DFT results

With r²SCAN+rVV10, we obtain for bis(ethylcyclopentadienyl)ruthenium adsorbed on a full inhibitor layer of pentanenitrile (bound by BuCN → C5H8N* + ½ H2; 2.5 per nm²) on bare ruthenium(0001) (A = 1.57 nm² per cell) a shortest distance from the molecule's H to the surface's Ru of 2.69 Å, a height of the precursor's Ru above the undisturbed layer's top heavy atom of 2.4 Å and a net Bader charge of the adsorbed molecule of -0.01 e.